r2SCAN-D4//ωB97X-D3(BJ) gives the gas-phase DI process e⁻ + Co(SiCl3)(CO)3 → 2e⁻ + Co(SiCl3)(CO)2⁺ + CO (remark: not checked against measurements; the double hybrid and the other functionals disagree) a thermochemical threshold E_th(0 K) of 9.27 eV.

scalar-relativistic r2SCAN predicts that an isolated pair of neutral N and S atoms (lowest electronic state found, head-on collision, by centre-of-mass energy) (remark: not checked against measurements) has a minimum approach distance at an energy of 1000 eV of 0.3174 Å and a minimum approach distance at an energy of 3000 eV of 0.1874 Å.

r2SCAN meta-GGA gives Zr5CuSn3 (space group P63/mcm) (r2SCAN structure) a ⟨v_F⟩ of 2.86 ×10⁵ m/s.

DFT-LDA gives perovskite KNbO3 ((001) film at -1% biaxial strain, space group P4mm, pseudocubic axes a ≤ b) (remark: not checked against measurements; functionals give different space groups) an a of 3.924 Å, a unit-cell edge length b of 3.924 Å, a unit-cell dimension c of 4.014 Å, a V/Z of 61.82 Å³ and an average M–X–M angle between connected octahedra of 174.3 °.

LAK on r2SCAN geometries predicts that an O atom (bonded to 3 Ga at 1.83 to 1.85 Å) in Ga2O3 in the amorphous phase (defect-free, quenched sample 3) (remark: such values missed their lab check; a learned potential made the glass) has a ¹⁷O quadrupole coupling C_Q (eQV_zz/h) of 4.78 MHz.

HISS gives N_O in amorphous Ga-Zn oxide (Ga:Zn = 1:1) (at an O site originally bonded to Ga at 1.80 Å, Ga at 1.83 Å, Zn at 1.95 Å) (remark: a learned potential made the glass; not checked against measurements, and a related check on crystals missed; one site in one model) an O-vacancy filling reaction energy vs. ½N2 (q_empty = 0, q_filled = -1, E_F at CBM, favorable below zero) of -0.28 eV and an O-vacancy filling reaction energy vs. ½N2 (q_empty = +2, q_filled = -1, E_F at CBM, favorable below zero) of -2.37 eV.

r2SCAN molecular dynamics predicts that the recoil ejection of Cl from the surface of clean Ru(0001) surface after addition of 4.0 Cl/nm² (kick along the outward normal to the Cl atom, which has 3 Cl-Ru bonds to the surface and is outermost, 0.76 nm² cell at 0 K, one trajectory after a recoil of 4.087 eV) has a perpendicular kinetic energy E_⊥ of Cl at 12.94 fs of 3.29 eV, a perpendicular kinetic energy E_⊥ of Cl at 24.23 fs of 2.41 eV, a perpendicular kinetic energy E_⊥ of Cl at 40.61 fs of 1.53 eV, a perpendicular kinetic energy E_⊥ of Cl at 61.39 fs of 0.94 eV and a perpendicular kinetic energy E_⊥ of Cl at 82.69 fs of 0.66 eV.

LAK on r2SCAN geometries predicts that R3m-structured InGaZnO4 with 4.9×10²⁰ Sn atoms per cubic centimeter in place of 4% of its In atoms (crystal with Ga and Zn in separate layers, periodic array of neutral dopants, at the undoped r2SCAN lattice, no spin-orbit coupling) (remark: the same calculation in HSE06 missed its lab check) has an optical effective mass along the c axis (undoped host, rigid bands, same electron concentration) of 0.361 m_e and an optical effective mass for E ⊥ c (pure host, rigid bands, equal electron count) of 0.358 m_e.

r2SCAN with semicore states gives a Zn atom (bonded to 4 O at 1.88 to 2.02 Å) in amorphous InGaZnO4 (defect-free, quenched sample 3) (remark: such values missed their lab check; a learned potential made the glass) a ⁶⁷Zn quadrupolar coupling constant C_Q of 19.1 MHz.

r2SCAN+rVV10 gives isolated Ir_ad on W(110) (biaxial tension, ε = 3%) (remark: this method missed its lab check on metal adatoms) an energy change on adsorbing an isolated atom on the surface (negative if bound) of -7.904 eV.

r2SCAN-D4//ωB97X-D3(BJ) predicts that the gas-phase ion-pair formation e⁻ + AsOBr2 → AsBr2⁺ + O⁻ + e⁻ (remark: not checked against measurements) has a thermochemical threshold E_th(0 K) of 10.47 eV.

r2SCAN meta-GGA predicts that Hf0.5Zr0.5O2 with the monoclinic P21/c structure and 6.25% cationic substitution by Sn (stress-free, one quasi-random Hf15Zr15Sn2O64 cell) (remark: not checked against measurements) has a theoretical E_g (counting any defect levels) of 4.10 eV.